## Mo2N (space group R-3m), at 8 GPa
HSE06 results
remark: without LO-TO splitting
highest phonon wavenumber at q = 0 (without LO–TO splitting): 689 cm^-1

## FeCeGe3 (space group I4mm), at 7.5 GPa
r2SCAN results
remark: without LO-TO splitting
highest phonon wavenumber at q = 0 (without LO–TO splitting): 355 cm^-1

## TiNb2C2 (space group Immm)
r2SCAN results
remark: without LO-TO splitting
highest phonon wavenumber at q = 0 (without LO–TO splitting): 641 cm^-1

## MgBa3O (space group Pm-3m)
LDA results
remark: without LO-TO splitting
highest phonon wavenumber at q = 0 (without LO–TO splitting): 142 cm^-1

## IrAgNiCo (space group Pmm2), -0.5% uniaxial strain along [010]
PBEsol results
remark: without LO-TO splitting
highest phonon wavenumber at q = 0 (without LO–TO splitting): 263 cm^-1

## Zn3Hg2S2Te3 (space group Imm2)
PBEsol results
remark: without LO-TO splitting
highest phonon wavenumber at q = 0 (without LO–TO splitting): 267 cm^-1

## Zr4C2SbP (space group P-6m2)
HSE06 results
remark: without LO-TO splitting
highest phonon wavenumber at q = 0 (without LO–TO splitting): 529 cm^-1

## GaAl4As4Bi (space group I-4m2)
GFN1-xTB (tight binding) results
remark: without LO-TO splitting
highest phonon wavenumber at q = 0 (without LO–TO splitting): 333 cm^-1